DFT results

RPBE//rev-vdW-DF2 gives Pt(CH2CHCH2)* + O* -> Pt(CH2CCH2)* + OH* on Pt (111) (remark: this method puts whole depositions too far uphill) a surface reaction energy ΔE, each adsorbate in its own cell of 0.41 eV.

r²SCAN+rVV10 predicts that an uncharged 180-degree domain wall in monolayer SnGeS2 with the SnS structure (Sn and S below, Ge and S above) (wall initially centred on an upper-metal row, two walls per 10-cell supercell) (remark: not checked against measurements; the wall may be at a saddle, and functionals differ widely) has a domain wall energy (negative if stripe domains are favored) of 149.03 meV/Å, a DW thickness via the steepest gradient between neighbouring rows of 5.4 angstrom and a maximum polar displacement within a domain as a fraction of the single-domain value of 1.11.